Computed values

With r2SCAN+rVV10, we obtain for WAs2 in Cmc21 (no spin) a density of 10.90 g/cm³, a cohesive energy of 4.88 eV/atom and a states at Fermi level of 0.176 per eV per atom.
With DFT-r2SCAN, we obtain for RbSnBi in P63mc (no spin) a density of 5.55 g/cm³ and a cohesive energy of 2.45 eV/atom.
With r2SCAN+rVV10, we obtain for GaSi2Sb in P6_3mc, hexagonal a density of 4.30 g/cm³ and a cohesive energy of 3.83 eV/atom.
With DFT-r2SCAN, we obtain for Cs4(CN)I3 in Cm, monoclinic a density of 4.19 g/cm³ and a cohesive energy of 3.41 eV/atom.
With DFT-r2SCAN, we obtain for YGe2N3 in Cmce, orthorhombic a density of 5.05 g/cm³ and a cohesive energy of 5.11 eV/atom.
Calculations on BiTiO3 in Fd-3m, cubic with r2SCAN+U+rVV10 yield a density of 7.70 g/cm³, an energy above competing phases of 76 meV/atom and a states at Fermi level of 0.06 per eV per atom.
Calculations on NiZn2Al in P2/m with DFT-r2SCAN yield a density of 6.87 g/cm³, an energy above competing phases of 54 meV/atom, a cohesive energy of 3.10 eV/atom and a states at Fermi level of 0.32 per eV per atom.
Calculations on K3SrF5 in Cmc21 with r2SCAN+rVV10 yield a density of 3.31 g/cm³, an energy above competing phases of 19 meV/atom and a cohesive energy of 4.40 eV/atom.